compound	symmetry	system	method	remark	result
heavily tin-doped GaN (P63mc, 2.78% of the gallium replaced, 1.2×10²¹ dopant atoms/cm³)	-	periodically repeated neutral dopants, lattice constants fixed at the undoped r2SCAN values, no SOC	TASK on r2SCAN geometries	the same calculation in HSE06 missed its lab check	computed doping-induced band gap change between the host-like band edges -0.169 eV
Ge	Fd-3m	in tension along [221], other stresses relaxed	DFT (PBEsol)	the same calculation in r2SCAN missed its lab check	theoretical tensile strength, taken at the first true-stress peak 12.2 GPa
*SiHBr → *SiBr + *H on t-WSi₂(112) (tetragonal phase, Si-terminated)	-	-	harmonic transition-state theory on optB88-vdW//rev-vdW-DF2	the same calculation in rev-vdW-DF2 missed its lab check on barriers; the surface itself rearranges; the barrier may be too low, as DFT didn't follow the whole path	log₁₀ of the forward rate constant k_f (s⁻¹) at 200 °C 6.6; log₁₀ of the forward rate constant k_f (s⁻¹) at 300 °C 7.7; log₁₀ of the forward rate constant k_f (s⁻¹) at 400 °C 8.5
C on Si's site near the interface of SiO2 on the polar faces of 4H-SiC	-	5.8 Å into the 4H-SiC from interface 1, the Si face, (0001), of 4H-SiC against SiO2, at a site bonded to 4 C	r2SCAN meta-GGA	one site in one model; one charge is only metastable; the same calculation in HSE06 missed its lab check	thermodynamic transition level ε(+1/0) relative to the 4H-SiC valence band maximum -0.37 eV
gas-phase reaction Ti(OiPr)4 + H2O → Ti(OH)(OiPr)3 + iPrOH	-	-	PBE0-D3(BJ)	not checked against measurements; the saddle lies below the separated products; the barrier from the reactants' complex may be much higher	Δ‡H (one step, 298 K, from separated reactants) 13.1 kJ/mol; activation entropy at 298 K and 1 bar for a single step, relative to separated reactants -155 J/(mol K)
monoclinic HfZrO₄	#7	complex formed by oxygen-site carbon and oxygen-site carbon, polar orthorhombic host with alternating hafnium and zirconium (001) planes, +2 charge state, on two oxygen sites, one with 2 Hf neighbors at 2.04–2.13 Å and 1 Zr at 2.17 Å, one with 2 Hf at 2.04–2.14 Å and 1 Zr at 2.17 Å	r2SCAN meta-GGA	leaves out electrons in basins with no nucleus	Bader charge of one O atom 2.8 Å from the defect center -1.35 e; Bader charge of one O atom 3.0 Å from the defect center -1.34 e; Bader charge of one Zr atom 3.0 Å from the defect center 2.65 e; Bader charge of one O atom 3.4 Å from the defect center -1.33 e; Bader charge of one Zr atom 3.5 Å from the defect center 2.69 e; Bader charge of one O atom 3.5 Å from the defect center -1.33 e
hexagonal ReB₂	-	-	PBEsol + Boltzmann transport	the same calculation in r2SCAN missed its lab check	electrical resistivity due to phonon scattering at 673 K, current along a 32.1 μΩ·cm; electrical resistivity due to phonon scattering at 673 K, current along c 8.34 μΩ·cm; ρ_ph,avg at 673 K (average over directions) 16.5 μΩ·cm
amorphous In-Ga oxide (In:Ga = 2:1)	-	O atom (bonded to 2 In and 2 Ga; 3.59 Å from the defect) at an O vacancy (charge +2; the missing O was bonded to 3 In and 1 Ga; nearest metals In at 2.1 Å, Ga at 2.1 Å, In at 2.4 Å, In at 2.7 Å and Ga at 3.1 Å)	LAK on r2SCAN geometries	such values missed their lab check; a learned potential made the glass	NQCC C_Q for ¹⁷O -2.74 MHz